Au3Y2BaSi3 in P-6m2 | DFT-PBE | volume: 22.9 Å³ per atom